Calculated properties

Compound  Symmetry  Method  Debye temperature (elastic) [K]
orthorhombic AgMg<sub>2</sub>GaSe<sub>4</sub>  Pmn2<sub>1</sub>  PET-MAD-S 1.6 (machine-learned potential)  226.6
cubic Hf<sub>4</sub>CN<sub>3</sub>  Pm-3m  DFT-LDA  544.5
La3ZnO4  P-43m  MACE-MPA-0 (machine-learned potential)  167.9
monoclinic Mg<sub>4</sub>S<sub>2</sub>TeSe  Pm  PET-MAD-S 1.6+D3(BJ) (machine-learned potential)  274.9